crystal  space group  theory  remark  magnetic moment [μB/atom]
BeY2Si3  P6/mmm, hexagonal  r²SCAN  -  0.00
Rh6Zr2B  Fm-3m, cubic  r²SCAN  -  0.00
hexagonal La2O2S  -  r²SCAN+rVV10  -  0.00
Sn5AlYCa2Sr3O18  P21, monoclinic  HSE  -  0.00
FeBa2SbO6  Fm-3m, cubic  r²SCAN+U  -  0.00
Tc5Ge2As2  C2/m, monoclinic  GGA-PBEsol  -  0.00
RhInS3  R3c, rhombohedral  r²SCAN+rVV10  -  0.00
Ni6Dy3CaP6O2  P4mm, tetragonal  DFT-LDA  4f moments left out  0.00